Task: estimate the r2SCAN meta-GGA result for Ca6 Ir1 Pt2 (No. 189).
Answer: net moment 0.00 μB per atom

Q: What does r2SCAN meta-GGA give for Cu1 La1 Sb2 (No. 129)?
A: The volume is 25.1 Å³ per atom.

Q: What does VASP (HSE06) give for the Si(111) surface with 2/3 ML of H and 1/3 ML of I at a strain of −2%?
A: The ionisation potential is 5.17 eV and the electron affinity is 4.22 eV.

Task: estimate the r2SCAN meta-GGA result for Co1 Te2 U1 (No. 129).
Answer: net moment 0.42 μB per atom

Task: estimate the DFT code (r²SCAN) result for ZnTe with 10% CdTe, doped with 10^18.2 cm⁻³ As, grown at 500 °C with anion share 0.4.
Answer: log10 of the holes per cm³ 18.05 and supersaturation -0.397 eV

Q: What does r2SCAN meta-GGA give for LaY2Cu4 (Immm)?
A: The energy of formation is -0.20 eV per atom.

Q: What does r2SCAN meta-GGA give for Ba2 O1 Te1 (No. 166)?
A: The energy of formation is -2.22 eV per atom.

Q: What does vdW-DF3-opt2 give for As4 Kr1 O6 Xe1 (No. 1)?
A: The density is 3.70 g/cm³.

Q: What does r2SCAN meta-GGA give for Ga1 K1 Pt2 (No. 164)?
A: The energy of formation is -0.32 eV per atom.

Q: What does G0W0 from r²SCAN give for MgSnI4 (P-3m1)?
A: The calculated band gap by G0W0 is 3.26 eV.

Task: estimate the r2SCAN meta-GGA result for inverse perovskite Sc3InN (110).
Answer: work function 2.79 eV

Task: estimate the r2SCAN meta-GGA result for Ga1 Nd1 Si1 (No. 109).
Answer: energy of formation -0.80 eV per atom